Relaxed structures from a DFT study of the reaction N2O* → N2* + O* on Ir(111) precovered with 1.9 (MeCp) per nm²

They can include metastable forms and reference structures, such as a clean host or a free molecule. Learned potentials proposed many of the starting structures, and made any amorphous part.

A slab (C18H21Ir150), relaxed in rev-vdW-DF2 with the first 100 atoms held:
189
Lattice="13.643 0 0 -6.8215 11.8152 0 0 0 27.5" pbc="T T F"
Ir 1.364 0.788 6
Ir 4.093 0.788 6
Ir 6.821 0.788 6
Ir 9.55 0.788 6
Ir 12.279 0.788 6
Ir 0 3.151 6
Ir 2.729 3.151 6
Ir 5.457 3.151 6
Ir 8.186 3.151 6
Ir 10.914 3.151 6
Ir -1.364 5.514 6
Ir 1.364 5.514 6
Ir 4.093 5.514 6
Ir 6.822 5.514 6
Ir 9.55 5.514 6
Ir -2.729 7.877 6
Ir 0 7.877 6
Ir 2.729 7.877 6
Ir 5.457 7.877 6
Ir 8.186 7.877 6
Ir -4.093 10.24 6
Ir -1.364 10.24 6
Ir 1.364 10.24 6
Ir 4.093 10.24 6
Ir 6.822 10.24 6
Ir 0 0 8.228
Ir 2.729 0 8.228
Ir 5.457 0 8.228
Ir 8.186 0 8.228
Ir 10.914 0 8.228
Ir -1.364 2.363 8.228
Ir 1.364 2.363 8.228
Ir 4.093 2.363 8.228
Ir 6.822 2.363 8.228
Ir 9.55 2.363 8.228
Ir -2.729 4.726 8.228
Ir 0 4.726 8.228
Ir 2.729 4.726 8.228
Ir 5.457 4.726 8.228
Ir 8.186 4.726 8.228
Ir -4.093 7.089 8.228
Ir -1.364 7.089 8.228
Ir 1.364 7.089 8.228
Ir 4.093 7.089 8.228
Ir 6.821 7.089 8.228
Ir -5.457 9.452 8.228
Ir -2.729 9.452 8.228
Ir 0 9.452 8.228
Ir 2.729 9.452 8.228
Ir 5.457 9.452 8.228
Ir 0 1.575 10.456
Ir 2.729 1.575 10.456
Ir 5.457 1.575 10.456
Ir 8.186 1.575 10.456
Ir 10.914 1.575 10.456
Ir -1.364 3.938 10.456
Ir 1.364 3.938 10.456
Ir 4.093 3.938 10.456
Ir 6.822 3.938 10.456
Ir 9.55 3.938 10.456
Ir -2.729 6.301 10.456
Ir 0 6.301 10.456
Ir 2.729 6.301 10.456
Ir 5.457 6.301 10.456
Ir 8.186 6.301 10.456
Ir -4.093 8.665 10.456
Ir -1.364 8.665 10.456
Ir 1.364 8.665 10.456
Ir 4.093 8.665 10.456
Ir 6.821 8.665 10.456
Ir -5.457 11.027 10.456
Ir -2.729 11.027 10.456
Ir 0 11.027 10.456
Ir 2.729 11.027 10.456
Ir 5.457 11.027 10.456
Ir 1.364 0.788 12.684
Ir 4.093 0.788 12.684
Ir 6.821 0.788 12.684
Ir 9.55 0.788 12.684
Ir 12.279 0.788 12.684
Ir 0 3.151 12.684
Ir 2.729 3.151 12.684
Ir 5.457 3.151 12.684
Ir 8.186 3.151 12.684
Ir 10.914 3.151 12.684
Ir -1.364 5.514 12.684
Ir 1.364 5.514 12.684
Ir 4.093 5.514 12.684
Ir 6.822 5.514 12.684
Ir 9.55 5.514 12.684
Ir -2.729 7.877 12.684
Ir 0 7.877 12.684
Ir 2.729 7.877 12.684
Ir 5.457 7.877 12.684
Ir 8.186 7.877 12.684
Ir -4.093 10.24 12.684
Ir -1.364 10.24 12.684
Ir 1.364 10.24 12.684
Ir 4.093 10.24 12.684
Ir 6.822 10.24 12.684
Ir 0.003 0.005 14.901
Ir 2.733 0.019 14.917
Ir 5.469 0 14.898
Ir 8.185 0.004 14.915
Ir -1.356 2.357 14.905
Ir 1.369 2.363 14.913
Ir 4.083 2.357 14.909
Ir 6.834 2.358 14.908
Ir 9.533 2.356 14.918
Ir 0.02 4.718 14.913
Ir 2.722 4.718 14.899
Ir 5.46 4.731 14.904
Ir 8.191 4.739 14.909
Ir 10.914 4.722 14.891
Ir -1.365 7.089 14.891
Ir 1.368 7.089 14.891
Ir 4.101 7.087 14.901
Ir 6.824 7.093 14.912
Ir 9.529 7.08 14.906
Ir 5.473 9.449 14.916
Ir 8.171 9.446 14.909
Ir -2.73 9.454 14.892
Ir 0.001 9.473 14.908
Ir 2.729 9.463 14.904
Ir 4.086 11.813 14.906
Ir 5.447 1.583 17.039
Ir 6.823 3.929 17.049
Ir 4.117 3.95 17.045
Ir -4.061 8.679 17.046
Ir 10.937 1.591 17.06
Ir -1.389 3.959 17.055
Ir 9.572 3.954 17.076
Ir -2.712 6.295 17.066
Ir -0.006 6.321 17.075
Ir 2.718 6.322 17.068
Ir 5.431 6.29 17.144
Ir -1.383 8.649 17.076
Ir 1.363 8.627 17.056
Ir 4.067 8.673 17.052
Ir -5.455 11.014 17.058
Ir -2.731 11.003 17.063
Ir 5.455 11.039 17.072
Ir -0.025 1.562 17.164
Ir 2.75 11.009 17.161
Ir 2.747 1.555 17.271
Ir 8.2 1.598 17.278
Ir 1.352 3.97 17.263
Ir 8.21 6.285 17.301
Ir 6.819 8.687 17.277
Ir -0.022 11.002 17.26
C 0.492 1.856 19.219
C 5.913 6.59 19.19
C 2.225 11.28 19.216
C 8.85 0.957 19.265
C 1.89 1.302 19.261
C 7.446 1.273 19.308
C 2.85 2.373 19.302
C 0.694 3.347 19.258
C 2.097 3.658 19.301
C 7.284 6.003 19.283
C 6.129 8.07 19.27
C 7.538 8.345 19.321
C 0.824 10.731 19.252
C -0.131 11.804 19.3
C 8.278 7.043 19.369
H 2.078 0.31 19.68
H 9.624 1.603 19.685
H 3.846 2.295 19.741
H -0.08 4 19.667
H 2.512 4.568 19.736
H 7.447 5.003 19.691
H 5.366 8.738 19.672
H 0.633 9.736 19.661
H -1.128 11.717 19.734
H 7.031 2.177 19.754
H 5.131 6.158 19.828
H 7.971 9.244 19.766
H -3.347 7.664 19.868
H 13.085 0.192 20.114
H 12.158 1.712 20.095
H 9.988 5.923 20.068
H 3.219 9.585 20.109
H 4.205 11.069 20.077
C -0.48 1.284 20.23
C 9.543 6.923 20.175
C 3.188 10.68 20.221
H 9.307 7.09 21.242
H -0.141 1.503 21.26
H 2.865 10.915 21.254
